First-principles data

RbH (Pm-3m), Ba substituting for Rb, 1 in 16 | r2SCAN (remark: doubtful: the moment doesn't fit the electron count, so bands are partly filled on this k-mesh) | M_tot per cell 0.777 Bohr magnetons | largest local magnetic moment (spin contribution) 0.045 Bohr magnetons
TiSiO4 (P63mc), neutral Cu interstitial, 36-atom cell | mBEEF | M_tot per cell 1 Bohr magnetons | largest local magnetic moment (spin contribution) 0.308 Bohr magnetons
In2Al4P3Sb3 (P3m1), Si substituting for In (next to 3 P and 1 Sb), 1 in 8 | SOGGA11 (remark: doubtful) | M_tot per cell 0.300 Bohr magnetons | largest local magnetic moment (spin contribution) 0.022 Bohr magnetons
tetragonal InSb2O4Br (P4/mmm), neutral vacancy on the Br sublattice, 32-atom cell | r2SCAN (remark: doubtful) | M_tot per cell 0.099 Bohr magnetons | largest local magnetic moment (spin contribution) 0.002 Bohr magnetons
monoclinic GeSiN2O (Pc), Cl on the O site (next to 1 Ge and 1 Si), 1 in 8 | vdW-DF-cx | M_tot per cell 1 Bohr magnetons | largest local magnetic moment (spin contribution) 0.418 Bohr magnetons
MgCd2ZnTe4 (Pmm2), neutral Mg vacancy, 32-atom cell | DSH (remark: doubtful) | M_tot per cell 0.250 Bohr magnetons | largest local magnetic moment (spin contribution) 0.038 Bohr magnetons
ringwoodite (Mg2SiO4), Co on the Mg site, 1 in 16 | r2SCAN | M_tot per cell 3 Bohr magnetons | largest local magnetic moment (spin contribution) 2.606 Bohr magnetons
cubic CaSiO3 perovskite, H on the O site, 1 in 24 | r2SCAN | M_tot per cell 1 Bohr magnetons | largest local magnetic moment (spin contribution) 0.121 Bohr magnetons
trigonal Ba3MnSb2O9 (P-3m1), Bi on the Sb site, 1 in 4 | HSE06 | M_tot per cell 8 Bohr magnetons | largest local magnetic moment (spin contribution) 4.527 Bohr magnetons
orthorhombic Cu2SiO3 (Cmc21), Al on the Si site, 1 in 6 | r²SCAN+D3(BJ)-ATM | M_tot per cell 1 Bohr magnetons | largest local magnetic moment (spin contribution) 0.110 Bohr magnetons
cubic SiN2 (Pa-3), W on the Si site, 1 in 16 | MS-PBEl | M_tot per cell 1.998 Bohr magnetons | largest local magnetic moment (spin contribution) 1.527 Bohr magnetons
monoclinic UCu2P2O10 (C2/m), Cl on the O site (site 4 of 4), 1 in 20 | PBEsol+SOC (remark: doubtful: the moment doesn't fit the electron count, so bands are partly filled on this k-mesh) | M_tot per cell 0.664 Bohr magnetons | largest local magnetic moment (spin contribution) 0.529 Bohr magnetons | maximum on-site orbital magnetic moment (absolute value) 0.042 Bohr magnetons
rhombohedral RhTe6Cl3 (R-3c), S on the Cl site, 1 in 12 | HSE06+D3(BJ) (remark: doubtful) | M_tot per cell 0.500 Bohr magnetons | largest local magnetic moment (spin contribution) 0.087 Bohr magnetons
Sb4STe5, As on the Te site (site 3 of 3) in a sheet, 1 in 10 | HISS (remark: doubtful) | M_tot per cell 0.500 Bohr magnetons | largest local magnetic moment (spin contribution) 0.139 Bohr magnetons
Bi3AsS6 (Cmc21), Sb substituting for S (next to 1 As and 3 Bi), 1 in 24 | BLYP (remark: doubtful) | M_tot per cell 0.000 Bohr magnetons | largest local magnetic moment (spin contribution) 0.000 Bohr magnetons
ZnTa2O6 (P42/mnm), Cr substituting for Zn, 1 in 4 | r2SCAN | M_tot per cell 3.973 Bohr magnetons | largest local magnetic moment (spin contribution) 2.985 Bohr magnetons
orthorhombic Al6As5Sb (C222), neutral vacancy on the As sublattice (site 2 of 3), 24-atom cell | vdW-DF-cx (remark: doubtful) | M_tot per cell 0.426 Bohr magnetons | largest local magnetic moment (spin contribution) 0.030 Bohr magnetons
tetragonal HgFeC4N4S4 (I-4), Se on the S site, 1 in 8 | HISS (remark: doubtful: it relaxed to a cell whose proportions differ from the given one's by over 8%) | M_tot per cell 8 Bohr magnetons | largest local magnetic moment (spin contribution) 3.499 Bohr magnetons
NpAl3 (Pm-3m), La substituting for Np, 1 in 8 | PBEsol (remark: doubtful: the moment doesn't fit the electron count, so bands are partly filled on this k-mesh) | M_tot per cell 4.718 Bohr magnetons | largest local magnetic moment (spin contribution) 3.564 Bohr magnetons
SrPb3Ti4O12 (Amm2), Al substituting for Pb (site 1 of 3), 1 in 6 | r2SCAN (remark: doubtful: the moment doesn't fit the electron count, so bands are partly filled on this k-mesh) | M_tot per cell 0.778 Bohr magnetons | largest local magnetic moment (spin contribution) 0.148 Bohr magnetons
cubic ZnSe, Ni on the Zn site, 12.5% Ni | PBEsol (remark: doubtful: the moment doesn't fit the electron count, so bands are partly filled on this k-mesh) | M_tot per cell 1.844 Bohr magnetons | largest local magnetic moment (spin contribution) 1.084 Bohr magnetons
orthorhombic MgB4 (Pnma), Cr on the Mg site, 1 in 8 | PBEsol | M_tot per cell 4.075 Bohr magnetons | largest local magnetic moment (spin contribution) 3.251 Bohr magnetons
TaNbO5 (P2/m), neutral Nb interstitial, 28-atom cell | OFR2 (remark: doubtful: the moment doesn't fit the electron count, so bands are partly filled on this k-mesh) | M_tot per cell 1.319 Bohr magnetons | largest local magnetic moment (spin contribution) 0.658 Bohr magnetons
orthorhombic Mg2OS (Pmmn), As on the S site, 1 in 8 | PBEsol | M_tot per cell 1 Bohr magnetons | largest local magnetic moment (spin contribution) 0.347 Bohr magnetons